AlCl/W(110); rev-vdW-DF2; minimum bond length from adsorbed-species aluminum to surface tungsten 2.63 Å; intra-adsorbate Al–Cl bond length 2.11 Å
rock salt ZnO with Mg on 75% of the cation sites, stress-free, one quasi-random Mg36Zn12O48 cell; r2SCAN (remark: the same calculation in r2SCAN+rVV10 missed its lab check); ΔE vs. wurtzite (B4) -116.1 meV per formula unit
Re (rhenium) [P6_3/mmc], Ru impurity; PBEsol on r²SCAN geometries (remark: the same calculation in r2SCAN missed its lab check on differences between solutes); activation energy for vacancy-mediated diffusion at equilibrium, referenced to the most stable site 5.47 eV
amorphous InGaZnO_x (In/Ga/Zn molar ratio 2/1/1), In atom (bonded to 6 O; 2.58 Å from the defect) at interstitial H (charge +1; as a hydroxyl; nearest metals Zn at 2.4 Å, Ga at 2.5 Å, In at 2.6 Å, In at 2.7 Å and In at 2.7 Å); LAK on r²SCAN geometries (remark: such values missed their lab check, which had only other elements; a learned potential made the glass; the sign means little, as η is near 1); ¹¹⁵In quadrupolar coupling constant C_Q -220 MHz
diamond cubic elemental silicon, complex formed by oxygen in an interstitial position and substitutional nitrogen (O_{i}–N_{Si}), charge 0, spin 1/2, about C1 symmetry, nucleus: Si with 4 Si at 2.35 to 2.36 Å, 5.84 Å from the atom with the most spin; HSE06 (remark: the isotropic part lacks core polarization); isotropic HFCC of ²⁹Si -18.9 MHz; anisotropic HF interaction constant b for ²⁹Si (defined by A∥ = a + 2b) -2.07 MHz
free pair of neutral helium and silicon atoms, lowest electronic state found, head-on collision, vs. center-of-mass energy; scalar-relativistic r²SCAN (remark: not checked against measurements); distance of closest approach at 1000 eV 0.1648 Å; distance of closest approach at 3000 eV 0.0822 Å
gas-phase reaction Si(NMe2)3(OMe) → SiH(NMe2)3 + HCHO; CCSD(T)//PBE0-D3(BJ) (remark: not checked against measurements); ΔH(298 K) of reaction 204.2 kJ/mol
hydroxylated monoclinic HfO2 (001) facet with 7.6 μ-OH groups per nm², surface Hf atom (bonded to 6 O, and to O of the adsorbate; 1.1 Å below the adsorbate-free surface's top heavy atom) beside reacted acetic acid (split into C2H3O2 (on Hf) and H (on O)), surface coverage 0.95 nm⁻²; r²SCAN ΔSCF on r²SCAN+rVV10 geometries (remark: its lab check passed, but had no case like this; its calibration, in a metal, may not carry over; other products may be lower; less sure for a transition metal in a compound); BE(Hf 4f7/2) relative to E_vac of the surface prior to adsorption (single-line experimental calibration) 21.76 eV